{"formula": "Ru4Cu3O12", "sg": "Im-3", "case": "S substituting for O, 1 in 24", "xc": "PBEsol", "DOS within ~0.4 eV of EF [states/eV per atom]": 0.711}
{"formula": "BaPdSi", "sg": "P2_13", "xc": "MS-B86bl", "DOS within ~0.4 eV of EF [states/eV per atom]": 0.322}
{"formula": "Ca4Bi2Sb", "sg": "I-42d", "case": "Cd substituting for Bi, 1 in 8", "xc": "PBEsol", "DOS within ~0.4 eV of EF [states/eV per atom]": 0.412}
{"formula": "V3SiC", "sg": "Pnma", "xc": "rev-vdW-DF2", "DOS within ~0.4 eV of EF [states/eV per atom]": 0.635}
{"formula": "Ga3NAsSb", "sg": "Cm", "case": "neutral Ga vacancy (site 1 of 3), 36-atom cell", "xc": "PBEsol", "DOS within ~0.4 eV of EF [states/eV per atom]": 0.169}
{"formula": "LaNiP", "sg": "P6_3/mmc", "case": "substitutional Se on the P site (Se_P), 1 out of 12", "xc": "r2SCAN+rVV10", "DOS within ~0.4 eV of EF [states/eV per atom]": 0.524}
{"formula": "α-NbPd3", "xc": "vdW-DF", "DOS within ~0.4 eV of EF [states/eV per atom]": 0.533}
{"formula": "Cu4MnTe2Se2", "sg": "C2", "xc": "r2SCAN", "DOS within ~0.4 eV of EF [states/eV per atom]": 0.469, "degree of spin polarisation around EF [%]": 30.76, "maximum local spin moment [μ_B]": 3.950, "mixing energy relative to Cu4MnSe4 and Cu4MnTe4 in the I-42m structure [meV per atom]": 4.902}
{"formula": "Nb3Si2", "sg": "P4/mbm", "xc": "HSE12", "DOS within ~0.4 eV of EF [states/eV per atom]": 0.400}
{"formula": "MgSc4AgZn2", "sg": "R-3m", "case": "substitutional Hg on the Ag site (Hg_Ag), dopant: Hg, 25%", "xc": "optB88-vdW", "DOS within ~0.4 eV of EF [states/eV per atom]": 0.972}
{"formula": "CaY2Pd", "sg": "P4/mmm", "case": "neutral vacant Ca site (Va_Ca), calculated in a cell of 32 atoms", "xc": "optB88-vdW", "DOS within ~0.4 eV of EF [states/eV per atom]": 1.121}
{"formula": "Ir2CoGa4", "sg": "R-3m", "case": "Ru substituting for Ir, 1 in 8", "xc": "PBEsol", "DOS within ~0.4 eV of EF [states/eV per atom]": 0.585}
{"formula": "Zr2C (dizirconium carbide)", "sg": "P-3m1", "case": "substitutional Ti on the Zr site (Ti_Zr), dopant: Ti, 12.5%", "xc": "PBEsol", "DOS within ~0.4 eV of EF [states/eV per atom]": 0.842}
{"formula": "NiAu2Zn", "sg": "P4/mmm", "case": "neutral Au on the Ni site (Au_Ni), calculated in a cell of 32 atoms", "xc": "HSE12s", "DOS within ~0.4 eV of EF [states/eV per atom]": 0.196}
{"formula": "SnGe11", "sg": "Pm", "case": "neutral Ge vacancy (site 5 of 11), 24-atom cell", "xc": "r2SCAN", "DOS within ~0.4 eV of EF [states/eV per atom]": 0.168}
{"formula": "TiNbCAs", "sg": "P6_3mc", "case": "neutral vacant Nb site (Va_Nb), calculated in a cell of 32 atoms", "xc": "GAM", "DOS within ~0.4 eV of EF [states/eV per atom]": 0.440}
{"formula": "Ca6ZnAl", "sg": "C2/m", "case": "neutral Ca-on-Zn antisite, 32-atom cell", "xc": "PBEsol", "DOS within ~0.4 eV of EF [states/eV per atom]": 0.903}
{"formula": "Ta2NbWRu2", "sg": "Cmmm", "case": "neutral Nb on the Ru site (Nb_Ru), calculated in a cell of 24 atoms", "xc": "r2SCAN+SOC", "DOS within ~0.4 eV of EF [states/eV per atom]": 0.472}
{"formula": "Sc2ZrNiCu2Al3", "sg": "Amm2", "case": "neutral C interstitial, 36-atom cell", "xc": "LDA", "DOS within ~0.4 eV of EF [states/eV per atom]": 0.633}
{"formula": "ordered Mg0.125Cd0.625Hg0.25Te", "sg": "Pm", "xc": "HSE06", "DOS within ~0.4 eV of EF [states/eV per atom]": 0.244}
{"formula": "ordered Zr1.5Ti1.5Sn", "sg": "Pm", "xc": "r2SCAN", "DOS within ~0.4 eV of EF [states/eV per atom]": 0.939, "mixing energy relative to Ti3Sn and Zr3Sn in the Pmmn structure [meV per atom]": 30.59}
{"formula": "Nb14VSn", "sg": "P4/mmm", "case": "neutral vacant Nb site (Va_Nb) (site 1 of 5), calculated in a cell of 32 atoms", "xc": "optB88-vdW", "DOS within ~0.4 eV of EF [states/eV per atom]": 1.174}
{"formula": "ScMnNi4", "sg": "F-43m", "xc": "r2SCAN", "DOS within ~0.4 eV of EF [states/eV per atom]": 0.740, "degree of spin polarisation around EF [%]": -49.08, "maximum local spin moment [μ_B]": 4.119}
{"formula": "IrPdGe2", "sg": "Pmn21", "xc": "PBEsol", "DOS within ~0.4 eV of EF [states/eV per atom]": 0.236, "polycrystalline shear modulus in the Voigt-Reuss-Hill approximation [GPa]": 78.86, "Young's modulus (Voigt–Reuss–Hill average) [GPa]": 205.8, "Poisson's ratio (Hill)": 0.305, "longitudinal wave velocity of the polycrystalline aggregate [km s⁻¹]": 4.866, "transverse acoustic velocity vT in polycrystalline form [km s⁻¹]": 2.579}